r2SCAN ΔSCF on r2SCAN+rVV10 geometries gives a surface Ru atom (bonded to 9 Ru, and to N of the adsorbate; 1.1 Å below the adsorbate-free surface's top heavy atom) beside reacted SiH2(NHtBu)2 (split into C8H20N2Si (on O and Ru) and 2 × H (on Ru)) on (2×2)-O/Ru(0001) (0.25 ML, hcp hollow) (surface coverage 0.57 nm⁻²) (remark: its lab check passed, but had no case like this; other products may be lower) a Ru 3d5/2 binding energy (referenced to the Fermi level, calibrated to one measured line) of 279.90 eV, a XPS chemical shift of Ru 3d5/2 from the substrate component of -0.09 eV, a Ru 3d5/2 CLS in the initial-state approximation, relative to the substrate peak of -0.08 eV and a final-state contribution to the Ru 3d5/2 core-level shift relative to the substrate peak of -0.01 eV.